Calculated properties

HSE06 gives wurtzite magnesium sulfide a computed minimum direct band gap of 4.53 eV.
r2SCAN predicts that the (20-21) surface of Zr2Co3Al (P63/mmc) has a surface energy σ of 2.25 J/m2.
r2SCAN+rVV10 predicts that monoclinic CaMg$_2$Mn$_2$(CN$_2$)$_5$ (C2/m) has a density ρ of 2.87 g/cm^3, a decomposition energy ΔE$_d$ (compound minus competing phases) of 16 meV/atom and a cohesive energy E$_c$ of 5.61 eV/atom.
r2SCAN, from the Fermi surface predicts that PaCo2Si2 (I4/mmm) has a mean plasma frequency of 3.21 eV.
HSE06+D3 predicts that a neutral vacancy on the sulfur sublattice in rhombohedral CaSnS$_2$ (R$\bar{3}$m) has a total magnetic moment difference (cell with one vacancy minus perfect cell) of 0.00 Bohr magnetons.
r2SCAN predicts that Co3BeAl2 (P-3m1) has a density ρ of 6.36 g/cm^3, a decomposition energy ΔE$_d$ (compound minus competing phases) of 31 meV/atom, a cohesive energy E$_c$ of 4.58 eV/atom and an electronic DOS g(E$_F$) of 0.26 per eV per atom.
r2SCAN gives orthorhombic Pb$_2$ZrO$_6$ (Pbcn) a shear modulus G of 57 GPa and a Young's modulus of 150 GPa.
r2SCAN+rVV10 gives Sr4Al2Ge2S3 (P-3m1) an E$_f$ of -1.58 eV/atom.